First-principles data

Q: What does HSE06 hybrid DFT give for Cs2KOI (P4/mmm)?
A: The calculated band gap is 1.55 eV.

Task: estimate the GGA-PBEsol result for K2HOCl (P21/m) (+1% uniaxial strain parallel to [001]).
Answer: calculated band gap 3.82 eV

Q: What does rVV10 give for WRe3S6Te2 (P3m1)?
A: The calculated band gap is 0.00 eV.

Task: estimate the DFT-LDA result for ordered MoAs1.75P0.25 (P3m1).
Answer: calculated band gap 0.00 eV

Task: estimate the HSE06 hybrid DFT result for ordered Sr2Cd0.5Hg0.5As2 (Cm) (under biaxial strain of +1% in the (001) plane).
Answer: calculated band gap 0.85 eV

Task: estimate the DFT-LDA result for SrCa2Tl2As4 (C2/m).
Answer: calculated band gap 0.00 eV

Q: What does r2SCAN-L give for dicopper tin trisulfide (Cu2SnS3) (Imm2) (under biaxial strain of -2% in the (001) plane)?
A: The calculated band gap is 0.00 eV.

Task: estimate the r2SCANh result for MgPbZnSe3 (P3m1) (with the lattice vectors of MgHgZnSe3).
Answer: calculated band gap 1.72 eV

Q: What does HSE06 hybrid DFT give for MgNbGa2 (P4/mmm) (with the lattice vectors of MgZrGa2)?
A: The calculated band gap is 0.00 eV.

Q: What does HSE06 hybrid DFT give for Mg3Hg2Te5 (R3m) (at 1 GPa)?
A: The calculated band gap is 1.26 eV.

Task: estimate the DD-RSH-CAM result for Y2TeSeF2 (C2/m).
Answer: calculated band gap 1.94 eV

Task: estimate the HSE06+D3(BJ) result for Se2S (C2) (+1.2% biaxial strain in the (010) plane).
Answer: calculated band gap 1.98 eV

Task: estimate the TM result for W3P (Pm-3n).
Answer: calculated band gap 0.00 eV
As measured, W3P (I-4) has a band gap of 0 eV (a metal, no gap).

Task: estimate the HISS result for ordered Cd0.2Hg0.8S0.2Se0.2Te0.6 (Cm).
Answer: calculated band gap 0.33 eV

Task: estimate the HISS result for ordered Ga0.5Al0.5As0.5P0.25Sb0.25 (P2).
Answer: calculated band gap 1.44 eV

Task: estimate the HSE06 hybrid DFT result for Ba2LaRuO6 (R-3) (-1% uniaxial strain parallel to [0001]) (remark: not the ground state).
Answer: calculated band gap 2.23 eV